DFT results

SrAgSCl in P4/nmm, +2.4% uniaxial strain along [001]; PET-MAD-S 1.6 (machine-learned potential); V/N 23 A^3/atom
copper bismuth sulfide Cu3BiS4 in I-42m; PET-MAD-S 1.6 (machine-learned potential); V/N 20 A^3/atom
intermetallic LaHfPd2 in P4/mmm; MACE-MPA-0 (machine-learned potential); V/N 21 A^3/atom
Cu2GeS2SeTeZn in Cm; DFT-PBEsol; V/N 21 A^3/atom
F6InSb in C2/m; DFT-PBEsol; V/N 18 A^3/atom
TaMo6 in R-3m; optB88-vdW; V/N 16 A^3/atom
Cd3Zn2S4Se in R3m, -1% uniaxial strain along [11-20]; BEEF-vdW; V/N 25 A^3/atom
ordered ZnSe0.5S0.5 in P-4m2, superlattice with 1/1 periodicity; PET-OMat-S (machine-learned potential); V/N 22 A^3/atom